Computed values

r2SCAN run on ordered In0.4Al0.6P (C2, monoclinic), Ge replacing In (Ge_In), substitution level 1/6 finished: lattice constant a = 12.53 Å, lattice constant b = 5.627 Å, lattice constant c = 8.892 Å, mean distance from the doped site to its 4 nearest neighbours = 2.465 Å, change in volume per atom = -0.797 %
r2SCAN run on D022 WNi3 finished: lattice constant a = 3.549 Å, lattice constant c = 7.361 Å
PBEsol run on MAX-phase Cr2GaN, Ni replacing Cr (Ni_Cr), substitution level 1/16 (remark: doubtful) finished: lattice constant a = 2.868 Å, lattice constant c = 12.18 Å, mean distance from the doped site to its 3 nearest neighbours = 2.050 Å, change in volume per atom = 0.560 %
PBEsol run on calcium lead titanium oxide (CaPbTi2O6) (Amm2, orthorhombic) finished: lattice constant a = 3.757 Å, lattice constant b = 7.547 Å, lattice constant c = 8.773 Å
r2SCAN run on Pd-Zn compound PdZn7 (Fm-3m, cubic), Li replacing Pd (Li_Pd), substitution level 1/4 finished: lattice constant a = 7.647 Å, mean distance from the doped site to its 12 nearest neighbours = 2.700 Å, change in volume per atom = 0.403 %
r2SCAN run on CaCuF5 (C2/c), Na substituting for Ca, 1 in 4 (remark: not the ground state) finished: lattice constant a = 8.880 Å, lattice constant b = 6.365 Å, lattice constant c = 7.472 Å, mean distance from the doped site to its 7 nearest neighbours = 2.328 Å, change in volume per atom = -0.875 %
r2SCAN run on zincblende HgSe (F-43m, cubic), Ir replacing Hg (Ir_Hg), substitution level 1/16 finished: lattice constant a = 6.155 Å, mean distance from the doped site to its 4 nearest neighbours = 2.413 Å, change in volume per atom = -1.351 %
r2SCAN run on α-NiMoO4 (C2/m), Mg substituting for Ni (site 1 of 2), 1 in 4 finished: lattice constant a = 9.591 Å, lattice constant b = 8.785 Å, lattice constant c = 7.628 Å, mean distance from the doped site to its 6 nearest neighbours = 2.047 Å, change in volume per atom = 0.772 %
r2SCAN run on tantalum gold sulfide (Ta14AuS2) (R-3, rhombohedral), Cl replacing S (Cl_S), substitution level 1/4 finished: lattice constant a = 7.454 Å, lattice constant c = 18.34 Å, mean distance from the doped site to its 6 nearest neighbours = 2.476 Å, change in volume per atom = 0.179 %
PBEsol run on Mn2Fe9Pt (P2/m) finished: lattice constant a = 6.353 Å, lattice constant b = 2.795 Å, lattice constant c = 8.041 Å
HSE06 run on cesium fluoride (CsF2) (I4/mmm, tetragonal) finished: lattice constant a = 4.203 Å, lattice constant c = 17.43 Å
HSE06 run on Mg15ReP8N24 (P1, triclinic) finished: lattice constant a = 7.351 Å, lattice constant b = 7.368 Å, lattice constant c = 9.734 Å
r2SCAN run on Ti-Ni-Al compound Ti12NiAl3 (P4/mmm, tetragonal), Cd replacing Al (Cd_Al) (site 2 of 2), substitution level 1/6 finished: lattice constant a = 4.024 Å, lattice constant c = 16.09 Å, mean distance from the doped site to its 12 nearest neighbours = 2.905 Å, change in volume per atom = 0.876 %
r2SCAN run on Hf2Nb2TiC5 (R-3m), Zr substituting for Hf, 25% Zr finished: lattice constant a = 3.201 Å, lattice constant c = 39.11 Å, mean distance from the doped site to its 6 nearest neighbours = 2.315 Å, change in volume per atom = 0.507 %
r2SCAN run on hafnium tantalum molybdenum carbide (HfTa2MoC3) (R3m, rhombohedral) finished: lattice constant a = 3.120 Å, lattice constant c = 30.79 Å, density = 12.90 g/cm³, mean distance to the nearest neighbour = 2.198 Å, shortest distance between two atoms = 2.164 Å
r2SCAN run on pyrite-type RuO2, Au replacing Ru (Au_Ru), substitution level 1/16 finished: lattice constant a = 4.855 Å, mean distance from the doped site to its 6 nearest neighbours = 2.113 Å, change in volume per atom = 1.036 %